Within r²SCAN+U, MgCrP₂O₇ (#14) is found to have a number of 3d electrons per chromium atom in filled states of 4.4, a centre of gravity of the occupied Cr 3d states with respect to the top of the valence band of -1.59 eV, a number of 3p electrons per phosphorus atom in filled states of 1.0, a centre of gravity of the occupied P 3p states with respect to the top of the valence band of -7.72 eV, a number of 2p electrons per oxygen atom in filled states of 5.0 and a centre of gravity of the occupied O 2p states with respect to the top of the valence band of -5.55 eV.